DFT results

crystal	symmetry	theory	remark	result
Ca4As2HBr	R-3m	MGGAC	-	directional harmonic mean hole mass ⟨1/m_h*⟩⁻¹ 0.854 m_e
Cs4TlI4Cl	No. 79	r²SCAN+SOC	doubtful	directional harmonic mean hole mass ⟨1/m_h*⟩⁻¹ 4.326 m_e
ordered CsNa1.5Li0.5Sb0.5As0.5	No. 6	r²SCAN	-	directional harmonic mean hole mass ⟨1/m_h*⟩⁻¹ 0.857 m_e
MgSiPAs	No. 9	PBEsol	-	directional harmonic mean hole mass ⟨1/m_h*⟩⁻¹ 0.282 m_e; G_H 29.22 GPa; Young's modulus (Voigt–Reuss–Hill average) 76.74 GPa; Poisson's ratio (Voigt–Reuss–Hill average) 0.313; longitudinal sound speed in the polycrystalline material 5.992 km/s; transverse sound velocity v_t of the polycrystalline aggregate 3.124 km/s